DFT results

BrCu2GaS2 [I-4m2, tetragonal], gap: HSE06, wavelength: 589, thickness: 500 by HSE06 (with PBE's spin-orbit coupling added) => theoretical band gap indirectness with SOC (E_dir − Eg) 0.00 eV
At4BeIn2 [P21, monoclinic], gap: HSE06, wavelength: 589, thickness: 500 by HSE06 (with PBE's spin-orbit coupling added) => theoretical band gap indirectness with SOC (E_dir − Eg) 0.04 eV
TlSe-type thallium indium sulfide, gap: HSE06, wavelength: 589, thickness: 500 by HSE06 (with PBE's spin-orbit coupling added) => theoretical band gap indirectness with SOC (E_dir − Eg) 0.00 eV
AgCl6IrRb2 [Fm-3m, cubic], gap: HSE06, wavelength: 589, thickness: 500 by HSE06 (with PBE's spin-orbit coupling added) => theoretical band gap indirectness with SOC (E_dir − Eg) 0.00 eV
LuNaO2 [I41/amd, tetragonal], gap: HSE06, wavelength: 589, thickness: 500 by HSE06 (with PBE's spin-orbit coupling added) => theoretical band gap indirectness with SOC (E_dir − Eg) 0.00 eV